Calculated properties

ordered Hf0.5Zr0.5ReSi (space group Pm) by SevenNet-0 (machine-learned potential) → energy of formation -0.77 eV per atom